Simulation summary

* Zn₃AuCa₂ (space group Cm): DFT-r2SCAN states at Fermi level with spin-orbit coupling 0.53 per eV per atom
* Ba2RhIr (space group Amm2): DFT-r2SCAN states at Fermi level with spin-orbit coupling 0.52 per eV per atom
* AuPd₂Sr₂ (space group Immm): DFT-r2SCAN states at Fermi level with spin-orbit coupling 0.30 per eV per atom
* Bi₄InBa₂ (space group I4/mmm): r2SCAN+rVV10 states at Fermi level with spin-orbit coupling 0.46 per eV per atom
* Sn₂Pd₅Y₂ (space group P4/mmm): DFT-r2SCAN states at Fermi level with spin-orbit coupling 0.38 per eV per atom
* Ti₈Ge₂Sb (space group C2/m): DFT-r2SCAN states at Fermi level with spin-orbit coupling 0.77 per eV per atom
* La₂Si₂I (space group Imma): r2SCAN+rVV10 states at Fermi level with spin-orbit coupling 0.27 per eV per atom
* SnTaTi₂ (space group Cmcm): DFT-r2SCAN states at Fermi level with spin-orbit coupling 0.87 per eV per atom
* Tm3Sb (space group P42/n): r2SCAN+rVV10 (remark: 4f levels left out) states at Fermi level with spin-orbit coupling 0.82 per eV per atom
* In₃Pt₂Sc₃ (space group P6̄2m): DFT-r2SCAN states at Fermi level with spin-orbit coupling 0.53 per eV per atom
* PtPdMg₂ (space group I4/mmm): DFT-r2SCAN states at Fermi level with spin-orbit coupling 0.23 per eV per atom
* Ba2Zn2SnGe (space group P-6m2): DFT-r2SCAN states at Fermi level with spin-orbit coupling 0.19 per eV per atom
* AlZn₂Pt₂PdHf₃ (space group Amm2): DFT-r2SCAN states at Fermi level with spin-orbit coupling 0.51 per eV per atom
* SnInCu (space group C2/m): DFT-r2SCAN states at Fermi level with spin-orbit coupling 0.37 per eV per atom
* ZnAuCuMn (space group F4̄3m): DFT-r2SCAN states at Fermi level with spin-orbit coupling 0.35 per eV per atom
* Sn₅GaNi₃ (space group C2/m): DFT-r2SCAN states at Fermi level with spin-orbit coupling 0.28 per eV per atom
* CoTaHf₂ (space group P4/mmm): DFT-r2SCAN states at Fermi level with spin-orbit coupling 0.78 per eV per atom, cohesive energy with spin-orbit coupling 6.18 eV/atom
* Ni12IrZn3 (space group P4/mmm): DFT-r2SCAN states at Fermi level with spin-orbit coupling 0.77 per eV per atom, cohesive energy with spin-orbit coupling 4.18 eV/atom
* LaMgAuGa2 (space group Imm2): DFT-r2SCAN states at Fermi level with spin-orbit coupling 0.40 per eV per atom
* Sn₈AgLa₄ (space group Pmm2): DFT-r2SCAN states at Fermi level with spin-orbit coupling 0.43 per eV per atom
* AlAu₂Cu₃ (space group Cmmm): DFT-r2SCAN states at Fermi level with spin-orbit coupling 0.29 per eV per atom
* In₂Au₃Sb (space group Cmcm): DFT-r2SCAN states at Fermi level with spin-orbit coupling 0.32 per eV per atom
* SnZr₅Si₂ (space group I4/mcm): DFT-r2SCAN states at Fermi level with spin-orbit coupling 0.80 per eV per atom
* Pd₆RhTa (space group I4/mmm): DFT-r2SCAN states at Fermi level with spin-orbit coupling 0.73 per eV per atom